First-principles data

| Compound | Symmetry | Case | Method | Remark | Result |
|---|---|---|---|---|---|
| beta-SiC | - | W<sub>Si</sub>, [defect] = 1×10²⁰ cm⁻³, q = +2, ignoring scattering from mobile carriers | HSE06 (partly with r²SCAN force constants) + T-matrix and Boltzmann transport | the same calculation in r2SCAN missed its lab check on dopants that give free carriers; from a small supercell, whose images affect the defect strongly | ⟨τ<sub>ph</sub>-def⁻¹⟩ at 2 THz (mass difference only) 3.2 ns⁻¹; ⟨τ<sub>ph</sub>-def⁻¹⟩ at 3 THz (mass difference only) 39 ns⁻¹; ⟨τ<sub>ph</sub>-def⁻¹⟩ at 4 THz (mass difference only) 600 ns⁻¹; ⟨τ<sub>ph</sub>-def⁻¹⟩ at 6 THz (mass difference only) 140 ns⁻¹; ⟨τ<sub>ph</sub>-def⁻¹⟩ at 8 THz (mass difference only) 67 ns⁻¹; ⟨τ<sub>ph</sub>-def⁻¹⟩ at 12 THz (mass difference only) 63 ns⁻¹ |
| formation of rearranged RuI<sub>2</sub>(CO)<sub>3</sub>⁺ from RuI<sub>2</sub>(CO)<sub>4</sub> by electron impact in the gas phase (other products: CO + 2e⁻) | - | - | PBE0-D3(BJ)//ωB97X-D3(BJ) | not checked against measurements | thermochemical threshold E<sub>th</sub>(0 K) 9.53 eV |
| Nb | No. 229 | Rh<sub>Nb</sub> | PBEsol + defect scattering theory | - | dilute-limit defect resistivity per at.% 1.88 μΩ cm per at.% |
| hexagonal close-packed Re | - | r2SCAN-optimized geometry | r2SCAN | the lattice has imaginary phonons at 295 K in one or more functionals | product of bulk resistivity and electron mean free path for current along a, with constant mean free path 7.23 ×10⁻¹⁶ Ω m²; ρ₀λ product along c (constant mean free path approximation) 4.53 ×10⁻¹⁶ Ω m²; constant-mean-free-path ρλ (harmonic mean over the three principal axes) 6.03 ×10⁻¹⁶ Ω m² |
| MoO(acac)2(OH) adsorbed on Mo(110) | - | acac: acetylacetonate | rev-vdW-DF2 | this method missed its lab check; some starts fell apart, so it may be short-lived | formation energy referenced to solid Mo and gas-phase CH<sub>4</sub>, H<sub>2</sub>O and H<sub>2</sub> 3.72 eV |
| Ni(iPr-amd)2 adsorbed on Al/Ni-terminated NiAl(110) precovered with 0.6 iPr-amd per nm² | - | 1.64 nm² cell, iPr-amd: N,N'-diisopropylacetamidinate | rev-vdW-DF2 | this method missed its lab check on clean surfaces; it binds differently on the clean surface | adsorption energy relative to that on the clean surface (positive = destabilized) 0.98 eV |
| amorphous indium-gallium oxide (1:1 In:Ga) | - | O atom (bonded to 1 In and 2 Ga at 1.85 to 2.14 Å), undefected host, quenched structure no. 4 | HSE06 on r²SCAN geometries | such values missed their lab check; a learned potential made the glass | ¹⁷O QCC (C_Q) 6.47 MHz |
| TiAl | No. 123 | S at a vacancy trap on the Al sublattice, S adjacent to 8 Ti and 4 Al, including the cost of creating the vacancy, H<sub>2</sub>S as S source with H<sub>2</sub> as by-product, elemental reservoir for the removed Al | PBEsol on rescaled r²SCAN geometries | not checked against measurements; run without spin, though r2SCAN would give the crystal moments | dissolution energy neglecting zero-point vibrations 0.15 eV; impurity solution energy after r2SCAN zero-point correction 0.04 eV |
| amorphous multicomponent oxide with In, Ga and Zn cations in a mole ratio of 3:1:1 | - | Zn atom (neighbours O at 1.92, 1.98 and 2.00 Å; H at 1.68 Å; nearest metal In at 2.79 Å; 1.68 Å from the defect) at interstitial H (charge -1; as H on metal; nearest metals Zn at 1.7 Å, In at 1.9 Å, Zn at 2.5 Å, Ga at 3.0 Å and In at 3.1 Å) | LAK on r²SCAN geometries | such values missed their lab check; a learned potential made the glass; usually not the lowest form at this charge; the sign means little, as η is near 1 | ⁶⁷Zn C_Q 12.8 MHz; quadrupole asymmetry parameter η 0.95 |
| amorphous InGaZnO4 (cooled at 270 K/ps) | - | H atom (neighbours Zn at 1.79 Å (which has 4 O), Zn at 1.97 Å (4 O), In at 2.30 Å (5 O); nearest O at 2.30 and 2.36 Å) at interstitial H (charge 0; as H on metal; nearest metals Zn at 1.8 Å, Zn at 2.0 Å, In at 2.3 Å, Ga at 2.7 Å and Ga at 3.1 Å) | r2SCAN | a learned potential made the glass; this form is never the stable one in HSE06 | s contribution to the local spin moment in the PAW sphere 0.190 electrons |
| wurtzite CoO(0001) with 5.7 bridging OH per nm² (a model of cobalt's native oxide) | - | reaction O-H* + Ru(EtCp)2 → O-Ru(EtCp)* + EtCpH (Ru(EtCp)2 = bis(ethylcyclopentadienyl)ruthenium) at a full inhibitor layer of acetic acid (bound by AcOH + OH* → C2H3O2* + H2O; 5.7 per nm²), less one molecule per cell,, 1.40 nm² cell | rev-vdW-DF2//r²SCAN+rVV10 | not checked against measurements; from a constrained structure, not a true saddle; this method nearly closes the oxide's gap | apparent barrier (transition state vs. separated reactants) 2.84 eV; barrier height measured from the adsorbed state 3.49 eV; change in transition-state energy due to the inhibitor (inhibited − uninhibited, most favorable site on each) 1.80 eV |
| Al3Zr | I4/mmm | Zr on Al's site, site of multiplicity 4 and symmetry -4m2, D023 structure | r²SCAN + dilute-defect thermodynamics | not checked against measurements | E<sub>f</sub>^eff (300 °C, stoichiometric) 1.98 eV; effective formation energy at 300 °C with 0.2 at.% excess Al 4.09 eV; effective formation energy at 300 °C with 0.2 at.% excess Zr 0.34 eV |
| gas-phase dissociative electron attachment e⁻ + BCl3(OMe2) → BCl3⁻ + Me2O | - | - | r²SCAN-D4//ωB97X-D3(BJ) | not checked against measurements | thermochemical threshold E<sub>th</sub>(0 K) -0.20 eV |
| gaseous FeCp(CO) | - | name: carbonyl(cyclopentadienyl)iron | ωB97M-V//ωB97X-D3(BJ) | - | Fe 3d character of the orbital vacated on vertical ionization 78 %; C 2p character of the orbital vacated on vertical ionization 15 %; O 2p character of the orbital vacated on vertical ionization 6 %; RMS radius of the orbital vacated by vertical ionization 1.3 Å |
| isolated Al adatom on Cl-terminated Si(100)-(2×1) (one Cl per dimer atom) | - | - | r²SCAN+rVV10 | this method missed its lab check on barriers; a lower site between the capping atoms may have been missed; may depend on the cell and k-mesh | minimum activation energy for surface diffusion by hopping 0.370 eV |
| gaseous WS3 | - | name: tungsten trisulfide | CCSD(T)//ωB97X-D3(BJ) | not checked against measurements | vertical ionization potential 8.90 eV; adiabatic ionisation potential (AIP) 8.77 eV; vertical first electron affinity 3.19 eV; AEA 3.60 eV |
| β-Si<sub>3</sub>N<sub>4</sub>(0001) with 6.0 NH<sub>2</sub>/nm² and 6.0 NH/nm² | - | band of the symmetric N-H stretch of weakly hydrogen-bonded NH2 bonded to Si (4 modes per cell) at the reacting site before the step N-H* + Hf(MeCp)2Me(OMe) → N-Hf(MeCp)2(OMe)* + CH4, simulation cell of 1.5 nm² | r²SCAN+rVV10 | such values missed their lab check in r2SCAN+rVV10; rough for a hydrogen-bonded group | band position with Morse anharmonic correction 3339 cm-1 |
| Si<sub>0.75</sub>Ge<sub>0.25</sub>(001)-(2×1), H-covered | - | reaction H* + H* → H2(g) (recombinative desorption) at the two atoms of one dimer (Si-H and Si-H), surface supercell of 2.41 nm² | ωB97M-V//r²SCAN+rVV10 | r2SCAN+rVV10 missed its lab check on barriers; one random arrangement of the alloy | E<sub>act</sub> 2.91 eV; backward barrier from the adsorbed products 0.64 eV |
| Zr–N bond cleavage in Zr(OH)<sub>3</sub>-NH<sub>2</sub> (a cluster model of an oxidized zirconium nitride surface) by H<sub>3</sub>PO<sub>4</sub> in aqueous solution | - | explicit solvation by 3 further H2O, 1 mol dm⁻³ etchant, mechanism in which the metal first coordinates the new ligand | PBE0-D3(BJ)/SMD//B3LYP-D4 | this method missed its lab check; the metal has fewer neighbors than in many solids, so may react far more easily than its film; the metal may hold too few waters; ωB97M-V's barriers on metals are below measured ones | ΔG‡(25 °C, largest rise from reactants or any earlier minimum) 44.1 kJ mol⁻¹; log10 k (Eyring, per bond, k in s⁻¹, 25 °C, 1 M etchant) 5.1 |
| bare Ru(0001) | - | reaction [C2H3O2]* + Hf(NMe2)4 → NMe2* + [C2H3O2]Hf(NMe2)3* (Hf(NMe2)4 = tetrakis(dimethylamido)hafnium) at a full inhibitor layer of acetic acid (bound by AcOH → C2H3O2* + ½ H2; 7.6 per nm²), 1.57 nm² cell | rev-vdW-DF2//r²SCAN+rVV10 | not checked against measurements; from a constrained structure, not a true saddle; its electronic state is in doubt | apparent barrier (transition state vs. separated reactants) 4.78 eV; barrier height measured from the adsorbed state 5.27 eV |
| gas-phase dissociative ionization e⁻ + GeHMe → GeMe + H⁺ + 2 e⁻ | - | - | PBE0-D3(BJ)//ωB97X-D3(BJ) | not checked against measurements | thermochemical threshold E<sub>th</sub>(0 K) 16.42 eV |
| alpha-quartz SiO<sub>2</sub> | - | H<sub>i</sub>-C<sub>O</sub>, minimum-energy configuration at every charge state | HSE06 | the supercell may bias an open shell's anisotropy; it may have changed its form; not checked against measurements | (+1/0) charge transition level above the VBM at +2% biaxial strain in the (001) plane 1.486 eV |
| amorphous multicomponent oxide with In, Ga and Zn cations in a mole ratio of 2:2:1 | - | O atom (bonded to 1 In and 2 Ga; 3.14 Å from the defect) at interstitial H (charge +1; as a hydroxyl; nearest metals Zn at 2.4 Å, In at 2.4 Å, Zn at 2.6 Å, Ga at 2.7 Å and Zn at 2.9 Å) | r2SCAN | such values missed their lab check; a learned potential made the glass | ¹⁷O QCC (C_Q) 6.01 MHz; quadrupole asymmetry parameter η 0.39 |
| bond scission of adsorbed CH<sub>2</sub>NH<sub>2</sub> that gives CHNH<sub>2</sub>* and H* on cobalt (0001) | - | - | harmonic transition-state theory on RPBE//rev-vdW-DF2 | - | log10 of the forward rate coefficient in s⁻¹ at 200 °C 7.1; log10 of the forward rate coefficient in s⁻¹ at 300 °C 8.1; log10 of the forward rate coefficient in s⁻¹ at 400 °C 8.8; log10 of the site-normalized backward rate constant in s⁻¹ at unit coverages, 300 °C 8.1 |